DFT results

| formula | symmetry | functional | remark | formation energy per atom [eV/atom] |
|---|---|---|---|---|
| ordered TiMoS0.5Se3.5 | P3m1, trigonal | PBEsol | doubtful: it includes the strain energy of another functional's geometry | -0.85 |
| CuPd2Al4 | Cmmm, orthorhombic | PET-OMat-S (machine-learned potential) | - | -0.56 |
| ordered K0.5Na0.5ZnP | P4mm, tetragonal | HSE06 | - | -0.48 |
| Ni3V2O8 (nickel orthovanadate) | P-1, triclinic | r2SCAN | - | -1.86 |
| ZnCdHg2SeTe3 | Pmm2 | MACE-MPA-0 (machine-learned potential) | - | -0.34 |
| Sc2CrN3 | C2/m | PBEsol | - | -1.53 |
| ordered CdSnP1.5Sb0.5 | C2, monoclinic | vdW-DF-cx | doubtful: it includes the strain energy of another functional's geometry | -0.02 |
| BaCo2B2 | I4/mmm, tetragonal | PBEsol | - | -0.30 |
| CsBi2F7 | Cmmm, orthorhombic | optB88-vdW | - | -2.70 |
| GeSnTeSe | Cm | SevenNet-0 (machine-learned potential) | doubtful: it relaxed to a cell whose proportions differ from the given one's by over 8% | -0.26 |
| PtPbPO6 | P312, trigonal | r²SCAN+rVV10 | - | -1.34 |
| ordered Na0.5Rb0.5BiSe2 | C2, monoclinic | SevenNet-0 (machine-learned potential) | - | -0.71 |
| TaNbSi2C4 | P3m1 | HSE06 | - | 0.09 |
| PtPdNi2Si2 | P4mm | WC | - | -0.69 |
| NbZr3Ti2N6 | P-3m1 | N12 | - | -1.52 |
| Ti2TaV3C4 | C2 | PBEsol | doubtful: it relaxed to a cell whose proportions differ from the given one's by over 8% | -0.70 |